Task: estimate the PBEsol+SOC result for AuCu3-type UPb3 (Pm-3m) (remark: not the ground state; doubtful).
Answer: net spin moment 0.44 μB per atom

Task: estimate the PET-OMat-S (machine-learned potential) result for orthorhombic Zr-Nb-Fe compound Zr$_{2}$NbFe$_{2}$ (Immm) (remark: without LO-TO splitting).
Answer: ω$_{max}$(Γ) 218 cm^-1

Q: What does SevenNet-l3i5 (machine-learned potential) give for LiIn7 (Fm-3m)?
A: The polycrystalline longitudinal elastic wave velocity v$_{l}$ is 2.283 km s⁻¹, the polycrystalline shear wave velocity is 0.427 km s⁻¹ and the Debye temperature (elastic) is 49.08 K.

Task: estimate the DFT-PBEsol result for monoclinic Fe-Co-Ni compound FeCoNi$_{4}$ (P2$_{1}$/m).
Answer: volume 10.5 A^3/atom

Task: estimate the DFT-PBEsol result for orthorhombic nickel aluminum boride (Ni$_{2}$AlB$_{2}$) (Cmmm).
Answer: calculated bandgap energy 0.00 eV

Q: What does DFT-r2SCAN give for orthorhombic scandium indium aluminum nitride (Sc$_{3}$InAl$_{2}$N$_{6}$) (Amm2)?
A: The calculated bandgap energy is 1.10 eV.

Task: estimate the DFT (LDA) result for monoclinic SnTiSe$_{2}$Te$_{2}$ (P2/m).
Answer: average DOS within approximately ±0.2 eV of the Fermi level 0.442 states/eV per atom, shear modulus (VRH average) 14.30 GPa, modulus of elasticity (Hill average) 38.33 GPa and ν (Hill average) 0.340

Q: What does PET-OMAD-S (machine-learned potential) give for tetragonal strontium platinum lithium antimonide (Sr$_{2}$Pt$_{3}$LiSb$_{4}$) (P$\bar{4}$m2)?
A: The volume is 23.0 A^3/atom.